Computed values

tetragonal Cu3AsTe4 in I-42m, No. 121, -2% uniaxial strain along [100] by PBEsol (remark: without LO-TO splitting) → highest-frequency Γ mode without LO–TO splitting 198 cm⁻¹
CsCl-type rhodium aluminide, -2% biaxial strain in the (110) plane by rev-vdW-DF2 → frequency of the lowest Γ-point optical mode (negative values denote imaginary frequencies) 262.5 cm⁻¹
orthorhombic ZrIBr2 in Ama2, No. 40 by rev-vdW-DF2 → density of electronic states g(E) within roughly 0.4 eV on either side of the Fermi level 0.678 states/eV per atom
SnNbGe2 in Pmc21 by PET-OMat-S (machine-learned potential) (remark: without LO-TO splitting) → highest-frequency Γ mode without LO–TO splitting 242 cm⁻¹
rhombohedral Cd3Hg2STe4 in R3m, No. 160 by HSE06 → computed band gap 0.59 eV
hexagonal ScSeH in P-6m2, No. 187 by r2SCAN → cell volume per atom 14.0 A^3/atom
rhombohedral AgCuF6 in R-3, No. 148 by HSE06 → highest spin moment of any atom 1.250 μ_B
cubic Ba2RuInO6 in Fm-3m, No. 225, +1.5% biaxial strain in the (111) plane by LDA (remark: not the ground state) → total magnetic moment per atom 0.30 Bohr magnetons per atom